DFT results

According to HSE06 hybrid DFT, GeIr₃ (Pm3̄m) (on the lattice of Ni3Ge) has a computed band gap of 0.00 eV.

According to r2SCAN meta-GGA, CdSeSnTe (P4/mmm) has a formation energy of -0.38 eV per atom.